We ran DD-PBE0 on HSE06 geometries on Pt on Si's site in beta-Si3N4 (space group P63/m) (charge -3, spin 1/2, about C1 symmetry, nucleus: N with 3 Si at 1.70 to 1.82 Å, 3.02 Å from the atom with the most spin) and found that its a_iso(¹⁴N) is 4.41 MHz, its ¹⁴N dipolar HFCC A_dip (A∥ = A_iso + 2A_dip) is 0.61 MHz, its ¹⁴N quadrupole coupling constant e²qQ/h is -2.04 MHz and its Voronoi spin population of the atom is 0.012 electrons.